First-principles data

When Sc migration by the vacancy mechanism in WSi2 (space group I4/mmm) (on W's site, paired with a vacancy of W) is calculated with r2SCAN, the magnetic moment of Sc at the transition state is 0 μB, the relaxation volume at the saddle point is 13.5 Å3, the closest Sc-Si contact in the saddle-point configuration is 2.48 Å and the closest Sc-W contact in the saddle-point configuration is 2.99 Å.